Computed values

| formula | symmetry | case | method | remark | result |
|---|---|---|---|---|---|
| wurtzite BeO | P6<sub>3</sub>mc, no. 186 | F–H complex (F<sub>O</sub>–H<sub>i</sub>), charge -2, Cs symmetry, local vibrational mode: the highest of 3 | PBEsol at r²SCAN's lattice | - | harmonic wavenumber (104-site cell, one k-point) 2013 cm-1 |
| OH-terminated α-cristobalite SiO<sub>2</sub>(101) with 4.9 single Si-OH groups per nm² | - | band of the O-H stretch of weakly hydrogen-bonded OH bonded to Si (the higher in wavenumber of 2 such; one mode per cell) at the reacting site before the step O-SiMe3* + AlMe2(OiPr) → O-AlMe(OiPr)* + SiMe4 (earlier: SiMe3(NMe2) binds at O-H and loses NMe2 as HNMe2), 1.6 nm² surface cell | rev-vdW-DF2 | such values missed their lab check in r2SCAN+rVV10 | harmonic wavenumber 3618 cm-1 |
| zinc-blende SiGe | F-43m | Sn on Ge's site next to interstitial F, an ordered alloy, charge -1, C3v symmetry, local vibrational mode: the 2nd highest of 3, in a phonon gap | r2SCAN | its lab check passed, but had no case like this; may depend on the cell's size and k-points | harmonic wavenumber 272 cm-1; harmonic wavenumber (³⁰Si in place of ²⁸Si at a Si 1.80 Å from the defect's F) 268 cm-1 |
| cubic Y<sub>2</sub>O<sub>3</sub> | Ia-3, no. 206 | Al–N complex (Al<sub>Y</sub>–N<sub>O</sub>), charge +3, C1 symmetry, local vibrational mode: the 2nd highest of 6 | HSE06 at r²SCAN's lattice | its lab check passed, but had no case like this | harmonic wavenumber 759 cm-1 |
| pristine Ir(111) slab | - | band of the C-C stretch of CH3 bonded to C (mixed with the bend of CH bonded to two C and Ru; one mode per cell) at the reacting site after the step Ru(EtCp)2 → C14H17Ru* + H* (Ru(EtCp)2 dissociates at a C-H bond of an ethyl's CH3), 1.0 nm² surface cell | PBEsol | such values missed their lab check in r2SCAN+rVV10; the product may have lower forms | harmonic wavenumber 964 cm-1 |
| pristine Rh(111) slab | - | band of the umbrella of CH3 bonded to two Rh (mixed with the antisymmetric deformation of CH3 bonded to two Rh; one mode per cell) at the reacting site after the step AlMe3 → AlMe2* + Me*, 1.0 nm² surface cell | r²SCAN+rVV10 | such values missed their lab check in r2SCAN+rVV10; the product may have lower forms | harmonic wavenumber 1328 cm-1; harmonic wavenumber with D in place of H 989 cm-1 |
| hydroxylated monoclinic HfO<sub>2</sub>(-111) slab carrying 2.3 bridging and 2.3 terminal OH groups per square nanometer | - | band of the Hf-N stretch of NH bonded to C and Hf (mixed with the skeletal bend at CH bonded to two C; bend of NH bonded to C and Hf; the higher in wavenumber of 2 such; one mode per cell) at the reacting site after the step OH* + aniline → NHPh* + H2O, 1.3 nm² surface cell | rev-vdW-DF2 | such values missed their lab check in r2SCAN+rVV10; the product may have lower forms | harmonic wavenumber 581 cm-1 |
| otherwise H-covered Si(110) | - | band of the bend of SiH bonded to Ge and two Si (2 modes per cell) beside the reacting site before the step SiH3CH3(g) → SiH2CH3* + H* (at two bonded surface atoms (bare Ge and bare Ge)), 1.3 nm² cell | r²SCAN+rVV10 | - | harmonic wavenumber (intensity-weighted mean) 620 cm-1; harmonic wavenumber with D in place of H 459 cm-1 |
| bare Ru(0001) | - | band of the umbrella of CH3 bonded to Si (2 modes per cell) at the reacting site after the step SiMe3* → SiMe2* + Me* (earlier: SiMe3(NMe2) dissociates at its bond to NMe2), 1.0 nm² cell | PBEsol | such values missed their lab check in r2SCAN+rVV10; the product may have lower forms | harmonic wavenumber (intensity-weighted mean) 1195 cm-1 |
| wurtzite GaN | P63mc | Be on Ga's site next to F on N's site, charge +1, Cs symmetry, local vibrational mode: the 3rd highest of 5, in a phonon gap | r2SCAN | its lab check passed, but had no case like this | harmonic wavenumber 466 cm-1 |
| amorphous InGaZnO<sub>4</sub> with a surface OH density of 6.9 nm⁻² | - | band of the O-H stretch of OH bonded to Ga (one mode per cell) at the reacting site after the step O-H* + O-ZnEt* → (O)2Zn* + C2H6 (earlier: ZnEt2 binds at O-H and loses Et as C2H6), 1.2 nm² surface cell | r²SCAN+rVV10 | such values missed their lab check in r2SCAN+rVV10; one small patch, and a learned potential made the glass; the product may have lower forms | harmonic wavenumber 3805 cm-1; anharmonic wavenumber (Morse estimate) 3619 cm-1; harmonic wavenumber with D in place of H 2770 cm-1 |
| zinc-blende BN | - | vacancy–H complex (v<sub>B</sub>–H<sub>i</sub>), charge -1, C1 but nearly C3v symmetry, local vibrational mode: the 2nd highest of 2, a bend or wag of H across its bond to N | HSE06 at r²SCAN's lattice | may lie within the host's longitudinal optical band | harmonic wavenumber 1394 cm-1 |
| zinc-blende GaAs | F-43m | Si on Ga's site next to a vacancy of Ga, charge -2, Cs symmetry, local vibrational mode: the 2nd highest of 3 | PBEsol at r²SCAN's lattice | - | harmonic wavenumber (64-site cell, one k-point) 352 cm-1 |
| diamond (C) | - | Sn–C complex (Sn<sub>C</sub>–C<sub>i</sub>), charge +1, Cs symmetry, local vibrational mode: the 2nd highest of 4 found about its light atoms | r2SCAN | the defect has a further local mode, which wasn't calculated | harmonic wavenumber 1702 cm-1; harmonic wavenumber (¹³C in place of ¹²C at the defect's C) 1670 cm-1 |
| indium phosphide InP | - | P–P complex (P<sub>In</sub>–P<sub>In</sub>), charge 0, C1 symmetry, local vibrational mode: the 11th highest of 15 found about its light atoms, in a phonon gap | r2SCAN | its lab check passed, but had no case like this; further local modes may be missing | harmonic wavenumber 232 cm-1 |
| CuAu-I ordered InGaAs<sub>2</sub> | P-4m2, no. 115 | vacancy–H complex (v<sub>Ga</sub>–H<sub>i</sub>), In and Ga in alternate (001) planes (the real alloy is mostly random), charge -2, Cs symmetry, local vibrational mode: the 3rd highest of 3, a bend or wag of H across its bond to As | r2SCAN | less sure, as it changed much with one k-point | harmonic wavenumber 500 cm-1; harmonic wavenumber (D in place of the defect's H) 360 cm-1 |
| Ge | - | S–O complex (S<sub>Ge</sub>–O<sub>i</sub>), at the measured lattice, charge +2, Cs symmetry, local vibrational mode: the highest of 3, an asymmetric Ge-O-Ge stretch | r2SCAN | - | harmonic wavenumber 839 cm-1; harmonic wavenumber (64-site cell, one k-point) 857 cm-1; harmonic wavenumber (¹⁸O in place of ¹⁶O at the defect's O) 796 cm-1 |
| monoclinic ZrO<sub>2</sub> | P2<sub>1</sub>/c, no. 14 | Al–Si complex (Al<sub>Zr</sub>–Si<sub>Zr</sub>), charge -1, C1 symmetry, local vibrational mode: the 2nd highest of 3 | HSE06 at r²SCAN's lattice | its lab check passed, but had no case like this | harmonic wavenumber (72-site cell, one k-point) 912 cm-1 |
| magnesium oxide MgO | - | B dopant on a Mg site (B<sub>Mg</sub>), charge -1, C4v symmetry, local vibrational mode: the only one, mainly a stretch of O-B | HSE06 at r²SCAN's lattice | its lab check passed, but had no case like this | harmonic wavenumber 1136 cm-1 |
| 4H-SiC | - | Sc–O complex (Sc<sub>Si</sub>–O<sub>i</sub>), 4H polytype, charge -1, Cs symmetry, local vibrational mode: the highest of 3, an asymmetric C-O-Si stretch | PBEsol at r²SCAN's lattice | - | harmonic wavenumber 1209 cm-1 |
| β-Si3N4(0001) with 6.0 NH2 and 6.0 NH per nm² | - | band of the twist of NH2 bonded to Ru and Si (mixed with the wag of NH2 bonded to Ru and Si; one mode per cell) at the reacting site after the step Ru(chd)(CO)3 → Ru(chd)(CO)2* + CO (chd = 1,3-cyclohexadiene), 1.5 nm² cell | rev-vdW-DF2 | such values missed their lab check in r2SCAN+rVV10; the product may have lower forms | harmonic wavenumber 1001 cm-1 |
| alpha-Al<sub>2</sub>O<sub>3</sub> | - | C–C complex (C<sub>Al</sub>–C<sub>Al</sub>), charge +4, Ci symmetry, local vibrational mode: the 2nd highest of 6, shared by the defect's C and C | RPBE at r²SCAN's lattice | its lab check passed, but had no case like this | harmonic wavenumber 1467 cm-1 |
| hafnium zirconium oxide HfZrO<sub>4</sub> | Pc, no. 7 | Sc–Si complex (Sc<sub>Hf</sub>–Si<sub>Hf</sub>), polar orthorhombic phase, Hf and Zr in alternate (001) planes, charge -1, C1 symmetry, local vibrational mode: the 2nd highest of 3, mainly a stretch of O-Si | PBEsol at r²SCAN's lattice | its lab check passed, but had no case like this; the structure may be metastable in r2SCAN | harmonic wavenumber 816 cm-1 |
| aluminum nitride AlN | - | Zr–N complex (Zr<sub>Al</sub>–N<sub>i</sub>), charge -2, Cs symmetry, local vibrational mode: the 3rd highest of 3, mostly of atoms other than the defect's N | HSE06 at r²SCAN's lattice | - | harmonic wavenumber (72-site cell, one k-point) 1017 cm-1 |